formula & space group & system & functional & remark & result \\
\hline
Y$_{5}$P$_{4}$Sb & R$\bar{3}$m & (11$\bar{2}$0)-oriented surface, 4.0 Å film & PET-OMat-S (machine-learned potential) & - & E$_{surf}$ 1.1 J m⁻² \\
La$_{3}$BiO$_{6}$ & R$\bar{3}$ & S-on-O substitution (site 2 of 2), 1 in 24 & r²SCAN+D3(BJ) & doubtful: it includes the strain energy of another functional's geometry & substitution energy 1.7 eV \\
Sr$_{3}$Cd$_{2}$P$_{4}$ & C2/m & Ge-on-P substitution (8-fold site), 1 in 16 & HSEsol & - & calculated E$_{gap}$ (HOMO-LUMO) 0.000 eV \\
Ag$_{10}$FeCu$_{5}$ & P4mm & middle pair & r2SCAN meta-GGA & doubtful: the run may have ended in a false, metastable or unconverged electronic or spin state & pair interaction energy (negative = attractive) 0.006 eV \\
Rb$_{6}$AlSb$_{3}$ & P2$_{1}$/m & Si-on-Al substitution, 1 in 4 & DFT (PBEsol) & doubtful & net spin magnetic moment per cell 0.499 μ_B; largest single-site spin moment (m$_{max}$) 0.093 μ_B \\
LuTlS$_{2}$ & R$\bar{3}$m & (11$\bar{2}$0)-oriented surface, 3.9 Å film & DFT (PBEsol) & - & ionization potential 5.6 eV \\
Ta$_{2}$W$_{3}$ & P4/mmm & - & DFT (PBEsol) & - & density of states N(E) averaged over approximately E$_{F}$ ± 0.4 eV 0.572 states/eV per atom \\
CrFeCo$_{2}$ & P4/mmm & neutral Cr vacancy, 32-atom cell & r2SCAN meta-GGA & doubtful: the run may have ended in a false, metastable or unconverged electronic or spin state & density of states N(E) averaged over approximately E$_{F}$ ± 0.4 eV 1.070 states/eV per atom; spin polarization P close to the Fermi level -23.21 %; net spin magnetic moment per cell 42.42 μ_B \\